Computed values

crystal & system & functional & remark & net Bader charge of the reacting O atom at the TS [e] & net Bader charge of the reacting H atom at the TS [e] & net Bader charge of the reacting Ru atom at the TS [e] & net Bader charge of the reacting C atom at the TS [e] \\
\hline
amorphous SiO$_2$ with 4.1 OH per 100 Å² of surface & reaction O-H* + Ru(EtCp)2 → O-Ru(EtCp)* + EtCpH (Ru(EtCp)2 = bis(ethylcyclopentadienyl)ruthenium) at a full inhibitor layer of (tert-butyl)(dimethylamino)dimethylsilane (bound by SiMe2(tBu)(NMe2) + H* → SiC6H15* + C2H7N; 2.1 per nm²), slab cell with a surface area of 1.45 nm² & r2SCAN+rVV10 & an unconfirmed saddle; one patch of a glass that a learned potential made; the slab has a lower form & -1.57 & 0.09 & 0.78 & -0.03 \\